Simulation summary

When an O atom (bonded to 2 In and 2 Zn; 3.95 Å from the defect) at interstitial H (charge -1; as a hydroxyl; nearest metals Zn at 2.4 Å, Zn at 2.5 Å, Zn at 2.6 Å, In at 3.3 Å and Ga at 3.4 Å) in a-InGaZnO4 (low density, 5.53 g/cc) is calculated with r²SCAN (remark: such values missed their lab check; a learned potential made the glass; it may ionize in a larger cell; metals trap two of the electrons, and in HSE06 such forms are almost never as stable as charge +1; includes a lasting rearrangement of the glass), the oxygen-17 quadrupolar coupling C_Q is 1.84 MHz and the asymmetry ηQ of the quadrupole coupling tensor is 0.48.